Calculated properties

Compound & Case & Method & Remark & Bulk energy of the parent phase with respect to monoclinic P21/c bulk [meV per cation] \\
\hline
a free-standing (010) film of 4 cation layers cut from polar orthorhombic (Pca21) ZrO2 & polar axis c, with 2 × (O replaced by 2 F) on each face per 27 Å² cell & HSE06 on r2SCAN+rVV10 geometries & not checked against measurements & 62.7 \\
freestanding HfO$_{2}$ membrane with (110) faces and 5 cation layers, derived from the cubic Fm-3m polymorph & uncovered surfaces, symmetry kept fixed & HSE06 on r2SCAN+rVV10 geometries & not checked against measurements & 237.2 \\
freestanding (011)-oriented Hf$_{0.5}$Zr$_{0.5}$O$_{2}$ thin film 5 cation layers thick, cut from the ferroelectric orthorhombic Pca2_1 phase & clean slab, c as the polar axis, Hf layers alternating with Zr layers & r2SCAN+rVV10 & not checked against measurements & 38.7 \\